* monoclinic Cd₂Hg₂Se₃Te [Pm, monoclinic], [100], [001] shear strain component = +2.25%: Stillinger-Weber (force field) ΔE vs. the undeformed cell 0.961 meV/atom, shear stress τ 0.462 GPa